r²SCAN predicts that the (110) eta-Fe₃Nb₃N surface (outermost layer a half layer of Fe, subsurface 2 Nb and, on the other side, outermost layer a half layer of Fe, subsurface Nb₂Fe₃N) has a mean specific surface energy of 2.65 J/m2 and a mean surface stress (fxx + fyy)/2 (tension positive) of 1.9 N/m. r2SCAN+rVV10 predicts that the (110) BiTl₃Cl₆ surface in P4₂/m (outermost layer a half layer of Tl, subsurface Cl) has a mean specific surface energy of 0.22 J/m2 and a mean surface stress (fxx + fyy)/2 (tension positive) of 0.1 N/m. r²SCAN predicts that a (211)-oriented surface of lithium gallosilicate bromide sodalite (Ga₃Li₄Si₃O₁₂Br) (outermost layer O, subsurface O, a half layer of Li, Li (out of LiO) and GaSiO and, on the other side, outermost layer O (out of LiO), subsurface a half layer of Li and O) has a mean specific surface energy of 1.19 J/m2, an occupied surface-state energy referenced to the valence band top of 1.38 eV, a depth of empty surface states below the conduction band minimum of 0.44 eV and a mean surface stress (fxx + fyy)/2 (tension positive) of -0.2 N/m. r²SCAN gives the (001) CoNdGe₃ surface in I4mm (outermost layer 2 Ge, subsurface Co and, on the other side, outermost layer Ge, subsurface Nd) a mean specific surface energy of 1.41 J/m2 and a mean surface stress (fxx + fyy)/2 (tension positive) of 1.1 N/m. r2SCAN+U gives the (101) CrSrF₄ surface in I4/mcm (outermost layer F, subsurface Cr and, on the other side, outermost layer F, subsurface Sr) a mean specific surface energy of 0.67 J/m2, an occupied surface-state energy referenced to the valence band top of 0.27 eV, a depth of empty surface states below the conduction band minimum of 0.22 eV and a mean surface stress (fxx + fyy)/2 (tension positive) of 0.0 N/m. r²SCAN gives the (100) surface of Sr2PdAuIn4 in Amm2 (ending in In over In and SrPd and, on the other side, ending in SrAu over In) a mean specific surface energy of 0.90 J/m2 and a mean surface stress (fxx + fyy)/2 (tension positive) of 0.3 N/m. r²SCAN gives the (10-11) GaFe surface in R-3m (outermost layer Fe₂Ga, subsurface 2 Fe and, on the other side, outermost layer Fe, subsurface 2 Ga) a mean specific surface energy of 1.47 J/m2 and a mean surface stress (fxx + fyy)/2 (tension positive) of 1.5 N/m. r²SCAN gives the (210) surface of Sc2FeRh5B2 in P4/mbm (ending in Sc over 2 Rh (out of FeRh3) and Sc and, on the other side, ending in Sc over FeRh (out of FeRh3) and Sc) a mean specific surface energy of 2.41 J/m2 and a mean surface stress (fxx + fyy)/2 (tension positive) of 2.1 N/m. r2SCAN+rVV10 predicts that the (01-18) surface of MgZnSe2 in R3m (ending in MgZnSe2 over MgZnSe2) has a mean specific surface energy of 0.57 J/m2 and a mean surface stress (fxx + fyy)/2 (tension positive) of 0.3 N/m. r²SCAN gives the (110) CsH₃P₂O₆ surface in P-1 (outermost layer H, subsurface O and, on the other side, outermost layer P, subsurface CsO) a mean specific surface energy of 0.31 J/m2, a depth of empty surface states below the conduction band minimum of 2.18 eV and a mean surface stress (fxx + fyy)/2 (tension positive) of 0.2 N/m. r2SCAN+rVV10 gives the (100) InBi₄S₇ surface in Cm (outermost layer a half layer of Bi, subsurface S and S and, on the other side, outermost layer a half layer of Bi, subsurface S) a mean specific surface energy of 0.33 J/m2 and a mean surface stress (fxx + fyy)/2 (tension positive) of 0.7 N/m. r²SCAN predicts that the (010) Ag₂Mg₁₀Y surface in Fmmm (outermost layer 2 Mg, subsurface 2 Mg and 2 Ag and, on the other side, outermost layer YMg₂, subsurface 2 Mg) has a mean specific surface energy of 0.96 J/m2 and a mean surface stress (fxx + fyy)/2 (tension positive) of 0.6 N/m. r2SCAN+rVV10 predicts that the (110) C₁₂H₁₆AgBF₄N₄O₂ surface in P-4 (outermost layer F, subsurface HF, AgB, F (out of HF) and N and, on the other side, outermost layer H (out of HF), subsurface N, C, CH and H₂N) has a mean specific surface energy of 0.31 J/m2, a depth of empty surface states below the conduction band minimum of 1.03 eV and a mean surface stress (fxx + fyy)/2 (tension positive) of -0.1 N/m. r²SCAN gives the (001) surface of Tb2Rh3Sn5 in Cmc21 (ending in TbRh over TbSn and, on the other side, ending in Sn over RhSn) a mean specific surface energy of 1.27 J/m2 and a mean surface stress (fxx + fyy)/2 (tension positive) of 1.2 N/m. r²SCAN gives the (100) InAu₂Sm surface in Fm-3m (outermost layer SmIn, subsurface 2 Au and, on the other side, outermost layer 2 Au, subsurface SmIn) a mean specific surface energy of 1.16 J/m2 and a mean surface stress (fxx + fyy)/2 (tension positive) of 1.2 N/m. r²SCAN predicts that the (111) Pt₃La₂Ge surface in Pmm2 (outermost layer PtGe, subsurface 2 La and, on the other side, outermost layer Pt, subsurface Pt and 2 La) has a mean specific surface energy of 0.95 J/m2 and a mean surface stress (fxx + fyy)/2 (tension positive) of 0.9 N/m. r²SCAN gives the (102) surface of La2IrPdAs2O2 in P-4m2 (ending in PdO over As and, on the other side, ending in IrO over As) a mean specific surface energy of 0.70 J/m2 and a mean surface stress (fxx + fyy)/2 (tension positive) of 1.0 N/m. r²SCAN gives the (20-1) Sc₈Te₃ surface in C2/m (outermost layer ScTe, subsurface Sc and, on the other side, outermost layer Te, subsurface ScTe) a mean specific surface energy of 0.93 J/m2 and a mean surface stress (fxx + fyy)/2 (tension positive) of 0.5 N/m. r²SCAN predicts that the (110) surface of antiperovskite Sc3InC in Pm-3m (ending in 2 Sc over ScInC and, on the other side, ending in ScInC over 2 Sc) has a mean specific surface energy of 2.23 J/m2 and a mean surface stress (fxx + fyy)/2 (tension positive) of 0.8 N/m. r²SCAN predicts that the (001) surface of Mg2RhZn in Cmcm (ending in Mg2Rh over Zn and, on the other side, ending in Zn over Mg2Rh) has a mean specific surface energy of 1.20 J/m2 and a mean surface stress (fxx + fyy)/2 (tension positive) of 1.0 N/m. r²SCAN predicts that the (001) surface of ScMg2Rh in I4/mmm (ending in Mg over Sc and, on the other side, ending in 2 Mg over Mg) has a mean specific surface energy of 0.80 J/m2 and a mean surface stress (fxx + fyy)/2 (tension positive) of 0.9 N/m. r²SCAN gives the (210) TaTi₃C₄ surface in Pm-3m (outermost layer Ti₂C₂, subsurface TiTaC₂ and, on the other side, outermost layer TiTaC₂, subsurface Ti₂C₂) a mean specific surface energy of 2.78 J/m2 and a mean surface stress (fxx + fyy)/2 (tension positive) of 0.8 N/m. r²SCAN predicts that the (0001) surface of YAu2Ga in P63/mmc (ending in half a plane of Au over Ga and, on the other side, ending in half a plane of Au over Y) has a mean specific surface energy of 1.17 J/m2 and a mean surface stress (fxx + fyy)/2 (tension positive) of 1.4 N/m. r2SCAN+rVV10 gives the (101) ordered HgTe₀.₂₅Se₀.₂₅S₀.₅ surface in I-42m (outermost layer a half layer of S, subsurface Hg) a mean specific surface energy of 0.35 J/m2 and a mean surface stress (fxx + fyy)/2 (tension positive) of 0.2 N/m. r²SCAN predicts that the (0001) AlRu₃Sc₄ surface in R-3m (outermost layer Al, subsurface Sc and, on the other side, outermost layer Sc, subsurface Ru) has a mean specific surface energy of 1.81 J/m2 and a mean surface stress (fxx + fyy)/2 (tension positive) of 1.3 N/m. r2SCAN+rVV10 predicts that the (10-11) ordered HgTe₀.₈Se₀.₂ surface in R3m (outermost layer Hg, subsurface Se and, on the other side, outermost layer Te, subsurface Hg, Te, Hg, Te, Hg and Te) has a mean specific surface energy of 0.32 J/m2 and a mean surface stress (fxx + fyy)/2 (tension positive) of 0.2 N/m. r²SCAN predicts that the (010) Zr₂CuNaF₁₁ surface in P-1 (outermost layer F, subsurface NaF and F and, on the other side, outermost layer F, subsurface F) has a mean specific surface energy of 0.43 J/m2 and a mean surface stress (fxx + fyy)/2 (tension positive) of 0.1 N/m. r²SCAN gives the (010) surface of CaIrO3 in Pnma (ending in CaO over O and, on the other side, ending in O over Ir) a mean specific surface energy of 1.42 J/m2 and a mean surface stress (fxx + fyy)/2 (tension positive) of 2.0 N/m. r²SCAN gives the (001) Rh₂Y₅O₁₂ surface in C2/m (outermost layer Y, subsurface 2 O and, on the other side, outermost layer YO₂, subsurface 2 O) a mean specific surface energy of 1.36 J/m2 and a mean surface stress (fxx + fyy)/2 (tension positive) of -0.3 N/m. r2SCAN+U predicts that the (10-10) CoBaO₂ surface in P3₁21 (outermost layer O, subsurface Ba and, on the other side, outermost layer O, subsurface BaCo) has a mean specific surface energy of 0.92 J/m2 and a mean surface stress (fxx + fyy)/2 (tension positive) of -0.1 N/m. r²SCAN gives the (311) surface of AlMo4S8 in F-43m (ending in Mo (out of AlMo) over 2 S and Mo and, on the other side, ending in S over S, Al (out of AlMo) and 2 Mo) a mean specific surface energy of 0.75 J/m2 and a mean surface stress (fxx + fyy)/2 (tension positive) of 0.4 N/m. r2SCAN+rVV10 gives the (001) BeSiSb₂ surface in I-42d (outermost layer a half layer of BeSi, subsurface 2 Sb) a mean specific surface energy of 1.00 J/m2, a depth of empty surface states below the conduction band minimum of 0.30 eV and a mean surface stress (fxx + fyy)/2 (tension positive) of 1.2 N/m.